Relaxed structures from a DFT study of interstitial O near the interface of SiO2 on the polar faces of 4H-SiC

They can include metastable forms and reference structures, such as a clean host or a free molecule. Learned potentials proposed many of the starting structures, and made any amorphous part.

A periodic cell (C182H16O127Si240), relaxed in HSE06:
565
Lattice="10.6704 11.089 0 -11.524 11.089 0 -0.8096 0.6209 25.9901" pbc="T T T"
C 4.04 4.622 0.534
C 3.643 15.711 0.506
C 3.157 7.624 0.647
C 8.286 9.015 0.622
C 2.747 18.704 0.642
C 0.962 5.315 0.744
C 6.132 6.846 0.719
C -4.938 6.862 0.716
C -2.824 9.036 0.716
C -3.556 12.137 0.749
C 7.569 12.141 0.708
C -6.584 12.722 0.671
C 4.518 12.719 0.667
C 0.549 16.386 0.727
C 1.892 2.388 0.794
C -4.052 3.896 0.791
C -1.914 6.098 0.841
C 0.184 8.297 0.828
C -5.786 9.816 0.797
C 5.313 9.813 0.773
C -8.764 10.557 0.791
C 2.325 10.563 0.774
C -0.668 11.205 0.781
C 10.45 11.238 0.785
C 1.467 13.469 0.774
C -1.504 14.139 0.803
C -4.494 14.977 0.793
C -2.333 17.155 0.802
C -0.23 19.381 0.797
C -1.084 3.096 0.851
Si 2.743 5.854 1.194
Si 7.056 10.32 1.224
Si 3.209 13.981 1.245
Si 2.332 16.931 1.178
Si -6.218 8.083 1.344
Si 4.87 8.086 1.34
Si -4.06 10.33 1.287
Si 6.19 13.264 1.345
Si -7.895 13.983 1.266
Si -5.8 16.206 1.313
Si 5.314 16.216 1.303
Si -3.672 18.404 1.331
Si -1.535 20.595 1.332
Si 0.614 3.596 1.419
Si -2.36 4.348 1.423
Si -3.248 7.335 1.375
Si 1.894 8.824 1.363
Si -1.116 9.505 1.392
Si -7.051 11.042 1.386
Si 4.045 11.04 1.371
Si -10.042 11.759 1.417
Si 1.038 11.751 1.394
Si -4.923 13.264 1.37
Si 0.186 14.668 1.396
Si -2.784 15.408 1.393
Si -0.647 17.676 1.435
Si 1.476 19.901 1.357
Si -1.455 1.389 1.513
Si -0.226 6.598 1.468
Si -1.886 12.455 1.513
C 2.751 5.845 3.141
C 2.329 16.928 3.129
C -6.217 8.073 3.226
C 4.878 8.075 3.221
C 1.908 8.809 3.247
C -4.061 10.316 3.204
C 7.046 10.311 3.162
C 4.043 11.034 3.246
C 6.181 13.24 3.233
C -7.899 13.986 3.186
C 3.2 13.986 3.169
C -5.798 16.198 3.208
C 5.305 16.201 3.203
C -3.647 18.411 3.217
C 1.482 19.892 3.241
C -1.524 20.615 3.23
C 0.627 3.617 3.289
C -2.361 4.372 3.288
C -0.218 6.579 3.315
C -3.224 7.327 3.253
C -1.096 9.525 3.272
C -7.056 11.037 3.26
C -10.046 11.76 3.284
C 1.047 11.758 3.271
C -1.918 12.479 3.345
C 9.182 12.484 3.343
C -4.926 13.242 3.252
C 0.197 14.698 3.271
C -2.785 15.449 3.264
C -0.643 17.662 3.287
Si 2.348 4.129 3.841
Si 4.45 6.344 3.83
Si -4.506 8.577 3.848
Si 6.596 8.576 3.822
Si 4.89 14.474 3.843
Si 1.92 15.213 3.826
Si 4.024 17.429 3.828
Si 0.216 1.9 3.934
Si -0.649 4.851 3.911
Si -3.661 5.603 3.87
Si 1.501 7.077 3.867
Si -1.516 7.81 3.903
Si -7.488 9.307 3.874
Si 3.61 9.309 3.872
Si 0.62 10.029 3.89
Si -2.369 10.754 3.91
Si 8.73 10.752 3.886
Si -5.348 11.52 3.875
Si 5.756 11.516 3.85
Si -8.331 12.268 3.877
Si 2.765 12.267 3.861
Si -0.212 12.986 3.929
Si -3.221 13.726 3.897
Si 7.877 13.729 3.897
Si -6.21 14.476 3.859
Si -1.076 15.936 3.892
Si -4.084 16.687 3.85
Si 1.074 18.159 3.853
Si -1.94 18.899 3.872
Si 0.191 21.113 3.878
C 2.348 4.128 5.747
C 4.456 6.346 5.731
C -4.508 8.57 5.744
C 6.593 8.569 5.725
C 5.75 11.506 5.745
C 4.891 14.469 5.743
C 1.92 15.215 5.735
C -4.08 16.689 5.742
C 4.028 17.433 5.731
C 1.07 18.162 5.746
C 0.204 1.9 5.803
C -0.652 4.853 5.784
C -3.656 5.6 5.756
C 1.497 7.076 5.758
C -1.512 7.811 5.781
C -7.489 9.305 5.765
C 3.61 9.306 5.763
C 0.623 10.031 5.782
C -2.372 10.757 5.787
C 8.727 10.755 5.769
C -5.351 11.508 5.763
C -8.336 12.263 5.772
C 2.762 12.262 5.761
C -0.223 12.988 5.8
C -3.225 13.724 5.775
C 7.873 13.724 5.774
C -6.208 14.471 5.754
C -1.079 15.94 5.769
C -1.938 18.9 5.757
C 0.194 21.118 5.771
Si 0.644 3.631 6.389
Si -2.368 4.364 6.378
Si 2.767 5.847 6.39
Si -0.213 6.582 6.379
Si -3.233 7.331 6.37
Si -6.212 8.068 6.375
Si 4.889 8.07 6.368
Si 1.911 8.801 6.395
Si -1.085 9.534 6.406
Si -4.08 10.28 6.403
Si 7.019 10.278 6.389
Si -7.057 11.026 6.398
Si 4.043 11.028 6.388
Si -10.04 11.757 6.406
Si 1.059 11.759 6.406
Si -1.943 12.487 6.389
Si 9.154 12.484 6.384
Si -4.935 13.228 6.384
Si 6.162 13.226 6.375
Si -7.907 13.983 6.397
Si 3.19 13.982 6.386
Si 0.216 14.72 6.38
Si -2.794 15.454 6.371
Si -5.791 16.203 6.362
Si 5.303 16.201 6.363
Si 2.338 16.933 6.383
Si -0.642 17.67 6.365
Si -3.657 18.421 6.354
Si 1.481 19.887 6.388
Si -1.513 20.621 6.393
C -3.234 7.336 8.242
C -2.792 15.449 8.248
C -5.795 16.204 8.243
C 5.3 16.202 8.243
C -0.638 17.674 8.24
C -3.66 18.425 8.23
C 0.648 3.63 8.263
C -2.365 4.359 8.253
C 2.762 5.844 8.284
C -0.209 6.585 8.251
C -6.209 8.066 8.267
C 4.89 8.067 8.262
C -9.189 8.799 8.277
C 1.91 8.8 8.282
C -1.084 9.538 8.287
C -4.081 10.282 8.291
C 7.016 10.282 8.28
C -7.06 11.022 8.291
C 4.038 11.024 8.283
C -10.043 11.76 8.293
C 1.055 11.762 8.293
C -1.945 12.482 8.259
C 9.151 12.481 8.255
C -4.941 13.217 8.263
C 6.156 13.216 8.256
C -7.907 13.976 8.291
C 3.189 13.976 8.283
C 0.22 14.72 8.256
C 2.334 16.933 8.278
C -1.512 20.626 8.277
Si -1.055 3.106 8.849
Si -1.933 6.118 8.827
Si -1.482 14.197 8.847
Si -4.531 14.949 8.835
Si 6.566 14.947 8.834
Si -2.36 17.207 8.819
Si 1.055 5.348 8.914
Si -4.932 6.833 8.889
Si -7.907 7.568 8.915
Si 3.192 7.569 8.917
Si 0.201 8.304 8.904
Si -2.799 9.048 8.907
Si -5.787 9.785 8.925
Si 5.312 9.786 8.918
Si -8.763 10.524 8.916
Si 2.336 10.526 8.915
Si -11.76 11.267 8.905
Si -0.662 11.269 8.909
Si -3.647 12.009 8.919
Si 7.449 12.008 8.912
Si -6.639 12.742 8.944
Si 4.458 12.742 8.938
Si -9.612 13.491 8.927
Si 1.486 13.493 8.922
Si -7.487 15.7 8.92
Si 3.608 15.699 8.916
Si 0.627 16.438 8.907
Si -5.357 17.923 8.885
Si -0.228 19.392 8.897
Si -3.226 20.137 8.898
C -1.044 3.093 10.707
C -1.934 6.122 10.672
C -1.471 14.183 10.705
C -4.541 14.938 10.684
C 6.556 14.937 10.682
C -2.361 17.211 10.666
C 1.053 5.343 10.82
C -4.931 6.831 10.783
C -7.904 7.569 10.818
C 3.195 7.569 10.82
C 0.195 8.296 10.791
C -2.801 9.047 10.798
C -5.787 9.785 10.826
C 5.31 9.785 10.821
C -8.769 10.525 10.802
C 2.33 10.526 10.801
C -11.765 11.275 10.795
C -0.667 11.276 10.797
C -3.645 12.013 10.826
C 7.452 12.012 10.82
C -9.615 13.499 10.829
C 1.482 13.501 10.825
C -7.484 15.699 10.824
C 3.612 15.699 10.82
C 0.625 16.433 10.814
C -5.357 17.921 10.78
C -0.232 19.385 10.785
C -3.228 20.135 10.79
C -6.643 12.74 10.869
C 4.454 12.74 10.865
Si -2.365 4.355 11.089
Si -2.791 15.445 11.087
Si -5.326 5.093 11.385
Si -0.257 6.562 11.396
Si -3.215 7.3 11.386
Si -9.2 8.8 11.415
Si 1.898 8.801 11.416
Si -1.084 9.544 11.394
Si -4.077 10.282 11.441
Si 7.021 10.281 11.434
Si -10.052 11.765 11.405
Si 1.046 11.766 11.403
Si 6.179 13.254 11.447
Si -5.751 16.184 11.387
Si 2.337 16.934 11.448
Si -0.685 17.652 11.391
Si -3.641 18.389 11.382
Si -1.51 20.632 11.39
Si -1.51 1.426 11.45
Si 0.604 3.622 11.456
Si 2.765 5.844 11.454
Si -6.196 8.061 11.462
Si 4.902 8.061 11.461
Si -7.075 10.999 11.48
Si 4.023 10.999 11.477
Si -1.937 12.516 11.452
Si -4.918 13.255 11.451
Si -7.923 13.992 11.501
Si 3.174 13.992 11.496
Si 0.177 14.712 11.451
C -2.359 4.337 12.811
C -2.786 15.427 12.81
C -5.281 5.081 13.262
C -0.286 6.531 13.295
C -3.198 7.268 13.279
C -9.22 8.796 13.287
C 1.877 8.796 13.288
C -1.083 9.557 13.261
C -4.079 10.281 13.328
C 7.02 10.279 13.32
C -10.049 11.767 13.26
C 1.048 11.768 13.258
C -5.707 16.171 13.266
C -0.713 17.621 13.29
C -3.623 18.358 13.275
C -1.508 20.646 13.258
C -1.516 1.452 13.424
C 0.562 3.626 13.406
C 2.783 5.859 13.357
C -6.18 8.055 13.4
C 4.919 8.054 13.401
C -7.08 10.98 13.4
C 4.019 10.979 13.399
C -1.943 12.541 13.426
C -4.904 13.268 13.382
C 6.193 13.266 13.377
C 0.135 14.715 13.4
C 2.356 16.948 13.35
C -7.944 14.012 13.461
C 3.154 14.011 13.456
Si -0.906 4.792 13.84
Si -3.46 5.435 13.786
Si -1.503 7.813 13.842
Si -1.331 15.882 13.837
Si -3.886 16.526 13.786
Si -1.929 18.903 13.839
Si -2.743 2.881 13.869
Si -6.545 6.298 13.913
Si 4.553 6.298 13.919
Si 1.42 7.072 13.891
Si -10.481 10.046 13.878
Si 0.616 10.046 13.876
Si -2.37 10.774 13.928
Si 8.728 10.774 13.923
Si -3.169 13.971 13.87
Si 0.993 18.16 13.887
Si 0.222 1.872 13.987
Si 2.242 4.197 14.041
Si -4.435 8.525 13.956
Si 6.663 8.526 13.952
Si -7.544 9.215 14.029
Si 3.554 9.213 14.03
Si -5.358 11.519 13.966
Si 5.743 11.517 13.96
Si -8.365 12.236 13.958
Si 2.733 12.237 13.955
Si -0.204 12.963 13.984
Si -6.177 14.505 13.958
Si 4.92 14.504 13.954
Si 1.816 15.287 14.034
C -2.38 4.406 15.127
C -2.804 15.497 15.126
H 1.26 7.145 15.339
H 0.832 18.232 15.334
O -6.312 6.162 15.541
O 4.784 6.159 15.548
O -1.561 7.941 15.472
O -10.43 10.214 15.522
O 0.666 10.215 15.518
O -1.987 19.032 15.469
O 0.423 1.656 15.646
O -4.109 8.558 15.586
O 6.99 8.56 15.581
O -7.773 8.938 15.646
O 3.323 8.93 15.646
O -2.365 10.507 15.558
O 8.733 10.51 15.552
O -5.475 11.533 15.582
O 5.642 11.525 15.575
O -8.577 12.117 15.586
O 2.52 12.117 15.583
O -0.005 12.749 15.643
O -6.017 14.719 15.588
O 5.082 14.72 15.583
O 1.551 15.578 15.647
O 1.977 4.484 15.657
Si -2.614 8.997 16.123
Si -3.04 20.089 16.118
H -2.398 4.446 16.212
Si -10 11.632 16.213
Si 1.095 11.634 16.205
H -2.82 15.538 16.211
Si -6.354 16 16.517
Si 4.746 16.003 16.509
H -0.713 1.776 17.073
Si 2.383 5.128 17.097
O 2.433 6.743 17.09
Si -8.03 8.248 17.106
Si 3.063 8.24 17.107
Si -5.33 11.843 17.146
Si 5.783 11.838 17.139
H -1.143 12.849 17.078
Si 1.959 16.227 17.083
O 2.007 17.841 17.079
O -4.097 12.865 17.324
O 7.016 12.858 17.325
O -7.661 15.65 17.398
O 3.436 15.657 17.387
O -4.848 5.282 17.648
O -2.358 8.932 17.691
O -6.662 12.561 17.741
O 4.446 12.56 17.714
O -5.274 16.365 17.655
O -2.787 20.031 17.686
O -6.58 8.192 17.8
O 4.514 8.19 17.802
O -9.878 11.495 17.812
O 1.207 11.494 17.804
O -1.085 1.569 17.938
O -5.06 10.413 17.869
O 6.043 10.409 17.867
O -1.528 12.626 17.934
O 2.055 9.093 18.043
O -9.028 9.099 18.052
O 1.49 4.585 18.332
O 1.065 15.686 18.316
Si -2.933 13.241 18.378
Si 8.171 13.255 18.381
O -2.413 3.79 18.495
O -2.822 14.861 18.503
Si -5.541 9.075 18.648
Si 5.557 9.073 18.647
O -2.165 6.478 18.741
O -2.609 17.555 18.676
Si -2.727 7.987 18.943
Si -9.63 10.319 18.929
Si 1.451 10.315 18.914
Si -3.15 19.064 18.924
O -4.337 8.076 19.045
O -4.758 19.17 19.048
Si -7 13.311 19.142
Si 4.098 13.306 19.113
Si -5.257 5.039 19.238
O 2.535 13.686 19.239
Si -5.666 16.127 19.25
O -8.561 13.697 19.29
O -6.072 14.578 19.419
O 5.018 14.576 19.4
Si -2.442 5.063 19.495
Si -2.847 16.158 19.472
O 0.039 10.017 19.626
Si 1.442 14.795 19.631
O -0.371 21.102 19.634
Si 1.85 3.707 19.662
H -6.709 17.031 19.724
H 4.363 17.028 19.704
O -3.362 12.547 19.775
O 7.753 12.573 19.784
O -6.247 9.558 20.004
O 4.841 9.558 19.997
O -3.92 5.227 20.129
O 2.477 10.654 20.137
O -4.318 16.31 20.127
O 0.493 3.001 20.197
O -8.599 10.656 20.155
O 0.083 14.099 20.169
O -2.076 8.609 20.268
O 4.502 12.247 20.25
O -6.582 12.254 20.279
O -2.46 19.633 20.251
O -1.747 15.95 20.631
O -1.379 4.802 20.673
Si -7.054 10.771 20.674
Si 4.02 10.77 20.652
Si -1.02 9.701 20.802
Si -1.436 20.749 20.798
O 2.391 4.653 20.892
O 2.01 15.721 20.862
Si -0.556 3.562 21.312
O 9.216 10.937 21.262
O -1.849 10.993 21.306
Si 8.222 12.216 21.282
Si -2.857 12.262 21.274
Si -0.951 14.694 21.276
O -1.997 13.563 21.727
O -1.564 2.401 21.79
O 1.019 6.695 21.774
O 0.661 17.769 21.765
O -0.629 20.083 22.036
O -0.237 9.033 22.052
O 6.855 11.993 22.147
Si 1.602 5.237 22.189
O -6.592 10.704 22.228
O 4.433 10.709 22.213
O -4.177 12.029 22.203
Si 1.243 16.31 22.168
O 0.365 4.209 22.496
O -0.014 15.299 22.472
Si 0.174 7.656 22.761
Si -0.213 18.709 22.75
Si -5.47 11.536 23.068
Si 5.607 11.464 23.052
O -1.157 6.838 23.226
O -1.528 17.858 23.205
O 2.454 5.484 23.543
O 2.133 16.528 23.503
O 4.854 12.568 23.946
O -6.269 12.677 23.86
O 0.727 18.983 24.047
O -2.79 20.731 23.999
O 1.102 7.939 24.06
O 8.608 11.084 24.079
O -2.689 15.551 24.134
O -2.341 4.563 24.17
O 6.153 10.463 24.183
O -7.497 14.755 24.226
O 3.76 14.759 24.241
O -6.003 5.982 24.329
O 3.872 8.117 24.28
O -7.163 8.157 24.285
O -4.426 8.251 24.301
O -4.927 10.651 24.294
O -1.764 13.12 24.336
O -6.523 17 24.343
O -4.928 19.126 24.279
O -8.712 10.085 24.36
O 2.383 10.109 24.361
O -2.381 10.377 24.364
O -11.064 11.269 24.377
O 0.008 11.259 24.356
O -8.865 12.629 24.39
O 2.227 12.665 24.383
O -1.091 2.328 24.451
Si -1.527 5.95 24.51
Si -1.912 16.961 24.483
Si 3.597 5.129 24.635
Si 3.282 16.23 24.609
Si 7.26 9.451 24.75
Si -5.775 7.506 24.839
Si -8.655 8.532 24.782
Si 2.404 8.554 24.788
Si -7.433 13.276 24.776
Si 3.684 13.267 24.779
Si -0.904 0.803 24.933
Si 5.226 7.422 24.85
Si -3.781 9.675 24.85
Si -9.562 11.297 24.946
Si 1.509 11.324 24.922
Si -1.46 11.631 24.909
Si -2.261 3.236 25.114
Si -2.72 14.21 25.071
O -0.124 5.693 25.324
O 7.13 13.242 25.334
O -0.509 16.737 25.308
O -2.528 6.858 25.407
O -4.068 13.231 25.365
O -2.927 17.87 25.367
H 1.005 3.023 25.691
H -4.819 4.518 25.687
H -0.645 8.865 25.725
H -6.626 10.45 25.695
H 4.452 10.436 25.67
H 0.575 14.098 25.67
H -5.284 15.584 25.688
H -1.05 19.95 25.693
